With r2SCAN, we obtain for RbBaTa<sub>2</sub>Nb<sub>3</sub>O<sub>9</sub> (P4mm, No. 99) a heat of formation of -2.70 eV atom⁻¹.
Calculations on LiCuO<sub>2</sub> (P-1, No. 2) with r2SCAN+U+rVV10 yield a mean atomic volume of 9.9 Å³/atom.
Calculations on RbAgZrS<sub>3</sub> (Cmcm, No. 63) with r2SCAN yield a heat of formation of -1.35 eV atom⁻¹.
Calculations on a (10-11)-oriented surface of CaPbS<sub>2</sub> (R-3m, No. 166) with r2SCAN+rVV10 yield an E<sub>surf</sub> of 0.64 J m-2.
Calculations on Ba<sub>2</sub>Mg<sub>4</sub>Ir<sub>3</sub> (I4/mmm, No. 139) with r2SCAN+rVV10 yield a mean atomic volume of 22.8 Å³/atom.
With r2SCANh, we obtain for Ag<sub>7</sub>HgMnGa<sub>7</sub>O<sub>8</sub>S<sub>8</sub> (P1, No. 1) a calculated E<sub>gap</sub> of 1.86 eV.
Calculations on SiPCl (R3m) with r2SCAN+rVV10 yield a G of 19 GPa and an elastic modulus (E) of 48 GPa.
Calculations on TbCo2As2 (I4/mmm) with r2SCAN yield a bulk modulus B<sub>0</sub> of 132 GPa.